Simulation summary

Be$_4$Si$_3$BC$_3$N(0001) surface (P6$_3$mc, No. 186) | r²SCAN (remark: may be polar) | surface energy 1.4 J/m²
BCN (Cc, No. 9) | r²SCAN | net moment 0.0 μB per atom
Ag (Pm$\bar{3}$n, No. 223) | r2SCAN+rVV10 | density 10.25 g/cm³ | energy above competing phases 102 meV/atom | cohesive energy 3.07 eV/atom | states at Fermi level 0.26 per eV per atom [expt.: Ag (Fm-3m): density 10.49 g/cm³ (at STP), cohesive energy 284.9 kJ/mol (enthalpy of atomisation)]
CaSn2Te3 (Immm) | HSE | computed band gap 0.9 eV
Ta$_2$Te$_2$O$_9$ (Pbcn, No. 60) | r²SCAN | density 7.27 g/cm³ | energy above competing phases 51 meV/atom | cohesive energy 5.66 eV/atom
Zn$_{15}$SnS$_{16}$(100) surface (I$\bar{4}$3m, No. 217) | r²SCAN (remark: perhaps lowered by a distortion) | surface energy 0.9 J/m²
h-BN-type ZnO (P6$_3$/mmc, No. 194) | r²SCAN | computed band gap 1.5 eV [expt.: ZnO (phase not stated): band gap 3.37 eV (direct, bulk, approximate)]
Ru3Zn (Pbcm) | r²SCAN | shear modulus 102 GPa | Young's modulus 269 GPa
zeta-V$_2$O$_5$ (C2/m, No. 12) | r²SCAN | density 3.46 g/cm³ | energy above competing phases 35 meV/atom | cohesive energy 5.81 eV/atom [expt.: V2O5 (Pmmn): cohesive energy 5.6292 eV per atom (0 K); V2O5 (rhombic, Pmmn): density 3.357 g/cm³ (291 K)]
Ba4Mn4VO3(PO4)(P2O7)3 (P1) | r2SCAN+U | bulk modulus 57 GPa
Ga$_2$AlP$_3$(11$\bar{2}$2) surface (P3m1, No. 156) | r²SCAN | surface energy 1.2 J/m²
Rb$_2$PbBr$_4$ (Pbca, No. 61) | r²SCAN | electronic permittivity by r2SCAN 3.27
Pd2HoGe (Pnma, orthorhombic) | r²SCAN | volume 18 Å³ per atom
Li$_3$SiSe$_4$ (P$\bar{1}$, No. 2) | r2SCAN+rVV10 | density 3.31 g/cm³ | energy above competing phases 50 meV/atom | cohesive energy 3.54 eV/atom
corundum-type Mg$_4$Ta$_2$O$_9$ (P$\bar{3}$c1, No. 165) | HSE | computed band gap 6.0 eV
LiMg2AlV4O8 (I4/mmm), neutral V vacancy, V-rich | r2SCAN+U | defect formation energy 0.5 eV
CsGe$_8$Nb$_{32}$Te$_{32}$ (P4/m, No. 83) | r2SCAN+rVV10 | bulk modulus 25 GPa
Ta$_4$SnB$_4$ (Immm, No. 71) | r²SCAN | bulk modulus 198 GPa
Ni$_6$IrAl$_6$Si$_2$ (R3m, No. 160), spin-restricted | r²SCAN | energy of formation -0.6 eV per atom
GeIrO4 (P2/m) | r²SCAN | computed least direct gap 0.53 eV
LaPaNi2Si2 (P-3m1), (10-13) surface, no spin | r²SCAN | work function 3.0 eV
TlTiTaO$_6$ (P2$_1$/c, No. 14) | r2SCAN+U (remark: the crystal is unstable) | energy to give off O2 0.81 eV per molecule
MnNb$_3$O$_6$ (C2/m, No. 12) | r²SCAN | shear modulus 83 GPa | Young's modulus 218 GPa
Ba$_3$SrRu$_2$O$_9$(10$\bar{1}$1) surface (P6$_3$/mmc, No. 194) | r²SCAN | surface energy 0.9 J/m²